First-principles data

Crystal	Symmetry	System	Theory	Result	measured
Ga$_{2}$Mo$_{2}$C	P6$_{3}$/mmc	-	PBEsol+DMFT	largest long-lived d-shell local moment in the paramagnetic state 0.076 Bohr magnetons; largest instantaneous d-electron local moment 1.738 Bohr magnetons	-
3R-InAgO$_{2}$	-	-	r²SCAN+D3(BJ)-ATM	calculated maximum bandgap in the neighbourhood of the Fermi energy 0.746 eV; calculated energy of the lowest unoccupied state relative to the highest occupied state 0.746 eV	band gap = 1.92 eV (α, delafossite)
MoW$_{6}$Ta$_{5}$	Immm	neutral W vacancy (VW) (next to 2 Mo and 6 Ta), 24-atom cell	rev-vdW-DF2	mean density of states in a window of roughly ±0.4 eV centred on E$_{F}$ 0.756 states/eV per atom	-
AlB2-type GdB$_{2}$ (11$\bar{2}$0) surface	-	8.2 Å film	PBEsol+U	WF 2.94 eV	-
GaZn$_{2}$LiSe$_{4}$	I$\bar{4}$2m	-	MACE-MPA-0 (machine-learned potential)	modulus of rigidity (Hill average) 22.45 GPa; E$_{Hill}$ 57.99 GPa; elastic constant C$_{11}$ 62.90 GPa; elastic constant C$_{12}$ 34.97 GPa; elastic constant C$_{13}$ 38.69 GPa; elastic constant C$_{33}$ 67.77 GPa	-
CrN	I4/m	-	SG4	mean density of states in a window of roughly ±0.4 eV centred on E$_{F}$ 0.718 states/eV per atom	-
V5Si	Cmmm	(100) surface, 8.1 Å film	SevenNet-0 (machine-learned potential)	surface formation energy 2.43 J/m2	-
α-Ti	P63/mmc	-	PBEsol	mean density of states in a window of roughly ±0.4 eV centred on E$_{F}$ 1.317 states/eV per atom	-